Calculated properties

When a neutral O vacancy (5-fold site) in K3Mn2O8 in R-3m (26-atom cell) is calculated with PBEsol, the density of states within about 0.4 eV of the Fermi level is 0.419 states/eV per atom, the spin polarisation near the Fermi level is 70.43 %, the net spin moment of the cell is 4 μB and the largest spin moment on one atom is 1.084 μB.
When Cu incorporated on the Pd sublattice (site 2 of 3) in Pd$_{5}$Sc$_{4}$Y in #123 (1 in 20) is calculated with r2SCAN, the density of states within about 0.4 eV of the Fermi level is 0.613 states/eV per atom.
When Y incorporated on the Ca sublattice (site 3 of 5) in Ca$_{11}$Sr in #123 (1 in 22) is calculated with mBEEF, the density of states within about 0.4 eV of the Fermi level is 1.005 states/eV per atom.
When Se incorporated on the N sublattice (site 6 of 6) in NbZr$_{4}$HfN$_{6}$ in #156 (1 in 18) is calculated with PBEsol, the density of states within about 0.4 eV of the Fermi level is 0.343 states/eV per atom.
When La incorporated on the vanadium sublattice in L12 Pd$_{3}$V (1 in 8) is calculated with r2SCAN (remark: doubtful), the density of states within about 0.4 eV of the Fermi level is 0.798 states/eV per atom and the net spin moment of the cell is 10.63 μB.
We ran BEEF-vdW on Mn$_{7}$As$_{2}$P$_{2}$ in #38 and found that its density of states within about 0.4 eV of the Fermi level is 0.762 states/eV per atom, its spin polarisation near the Fermi level is -25.99 % and its largest spin moment on one atom is 3.665 μB.
When Ta incorporated on the Ga sublattice in L21 GaCo$_{2}$Fe (1 in 8) is calculated with PBEsol, the density of states within about 0.4 eV of the Fermi level is 0.613 states/eV per atom, the spin polarisation near the Fermi level is -30.34 %, the net spin moment of the cell is 41.15 μB and the largest spin moment on one atom is 2.844 μB.
When Nb incorporated on the Ti sublattice (site 3 of 3) in Ti$_{5}$B$_{6}$ in #65 (1 in 20) is calculated with r2SCAN (remark: doubtful: the average over energy may be far from the value at the Fermi level itself, and can even change the other way), the density of states within about 0.4 eV of the Fermi level is 0.411 states/eV per atom.
When Hf incorporated on the Au sublattice in L12 CuAu$_{3}$ (3.7% Hf) is calculated with r²SCAN+D3(BJ)-ATM, the density of states within about 0.4 eV of the Fermi level is 0.299 states/eV per atom.
When Mg incorporated on the Sn sublattice (next to 10 Nb and 2 Ta) in Sn$_{3}$Nb$_{10}$Ta$_{2}$As in #47 (1 in 6) is calculated with PBEsol, the density of states within about 0.4 eV of the Fermi level is 1.034 states/eV per atom.
When BaIrNiCu in R3m is calculated with r²SCAN+rVV10, the density of states within about 0.4 eV of the Fermi level is 0.717 states/eV per atom.
We ran HSE06 on a neutral O vacancy (site 1 of 3) in Ti4CO5 in P-1 (30-atom cell) and found that its density of states within about 0.4 eV of the Fermi level is 0.215 states/eV per atom.
We ran r²SCAN+D3(BJ)-ATM on a neutral Se vacancy (site 8 of 10) in Ta2Nb2MoSe10 in R3m (45-atom cell) and found that its density of states within about 0.4 eV of the Fermi level is 0.531 states/eV per atom.
We ran r²SCAN+rVV10 on Ni$_{7}$PdFe$_{4}$ in #2 and found that its density of states within about 0.4 eV of the Fermi level is 0.778 states/eV per atom, its spin polarisation near the Fermi level is -64.75 % and its largest spin moment on one atom is 3.102 μB.
When NiPtGe$_{2}$ in #11 is calculated with HISS, the density of states within about 0.4 eV of the Fermi level is 0.244 states/eV per atom.
When HfSc$_{2}$Lu$_{2}$N$_{4}$ in #8 is calculated with OFR2, the density of states within about 0.4 eV of the Fermi level is 0.334 states/eV per atom.
We ran r2SCAN on a neutral Ga vacancy (next to 1 Au, 6 Ga and 7 Ru) in Ru5AuGa6 in Immm (24-atom cell) and found that its density of states within about 0.4 eV of the Fermi level is 0.746 states/eV per atom.
We ran vdW-DF3-opt1 on NbTiCN in #12 and found that its density of states within about 0.4 eV of the Fermi level is 0.390 states/eV per atom.
We ran r2SCAN on a neutral Pd-on-Ag antisite defect (next to 8 Ba) in Ag$_{5}$PdBa$_{6}$ in #12 (36-atom cell) and found that its density of states within about 0.4 eV of the Fermi level is 0.734 states/eV per atom.
We ran optB88-vdW on Bi incorporated on the Ir sublattice (site 1 of 2) in Ir$_{2}$Si in #62 (1 in 16) and found that its density of states within about 0.4 eV of the Fermi level is 0.532 states/eV per atom.
When a neutral Sr interstitial in SrPtNiGa2 in P4/nmm (30-atom cell) is calculated with HSE06, the density of states within about 0.4 eV of the Fermi level is 0.405 states/eV per atom.
When a neutral Sn vacancy (site 1 of 3) in LaTa6Sn6 in P6/mmm (26-atom cell) is calculated with HSE12, the density of states within about 0.4 eV of the Fermi level is 0.369 states/eV per atom.
We ran HSE06 on a neutral Y-on-Ni antisite defect in Zn$_{3}$Ni$_{2}$Y in #191 (36-atom cell) and found that its density of states within about 0.4 eV of the Fermi level is 0.422 states/eV per atom.
We ran PBEsol on a neutral vacant Al site (10-fold site) in Al$_{4}$Ag$_{6}$Y in #187 (33-atom cell) and found that its density of states within about 0.4 eV of the Fermi level is 0.403 states/eV per atom.